crystal, system, theory, remark, average bond angle at anions shared by neighboring octahedra [deg], largest cell-angle deviation Δθ_max from 90° [deg]
perovskite phase of PbZrO3, "stress-free, space group R3c, pseudocubic axes a ≤ b ≤ c", r²SCAN+rVV10, not checked against measurements, 160.5, 0.2
perovskite SrHfO3, "stress-free, space group Pnma, pseudocubic axes a ≤ b ≤ c", PBEsol, not checked against measurements, 156.4, 0.4